β-MgMoO4, S interstitial (S_i); r²SCAN, against HSE06's band edges; E_C − E_D: 2.69 eV; acceptor level position above E_v: 3.73 eV; energy separation between the deepest defect level and the nearest band edge: 2.50 eV
10H-SiC (P3m1), interstitial Li; r²SCAN, against HSE06's band edges; E_C − E_D: 0.07 eV; energy separation between the deepest defect level and the nearest band edge: 0.07 eV
Hg1 O4 Zn3 (Pmn21, no. 31), Li at the Zn position (LiZn); r²SCAN, against HSE06's band edges; E_C − E_D: 0.88 eV; energy separation between the deepest defect level and the nearest band edge: 0.35 eV; E_A − E_V of the dopant: 0.35 eV
As2 S1 Te2 (R-3m, no. 166), Na interstitial (Na_i); a hydrogen-like model (on r²SCAN+rVV10's band mass) (remark: a hydrogen-like estimate); E_C − E_D: 0.00 eV; energy separation between the deepest defect level and the nearest band edge: 0.00 eV
orthorhombic BaNb2O6 (C2221, no. 20), Ag at the Ba position (AgBa); r²SCAN, against HSE06's band edges; E_C − E_D: 2.87 eV; energy separation between the deepest defect level and the nearest band edge: 2.01 eV; E_A − E_V for Ag: 2.01 eV
Ga7BN8 (Cm), Pt on Ga's site; r²SCAN, against HSE06's band edges; E_C − E_D: 2.22 eV; acceptor level position above E_v: 2.05 eV; energy separation between the deepest defect level and the nearest band edge: 1.35 eV
MgGeO3 (Pbca), Sb on Ge's site; r²SCAN, against HSE06's band edges; E_C − E_D: 1.87 eV; acceptor level position above E_v: 3.58 eV; energy separation between the deepest defect level and the nearest band edge: 1.87 eV
tetragonal SiS2 (I-42d, no. 122), Mn at the Si position (MnSi); r²SCAN, against HSE06's band edges; E_C − E_D: 3.41 eV; acceptor level position above E_v: 1.56 eV; energy separation between the deepest defect level and the nearest band edge: 1.56 eV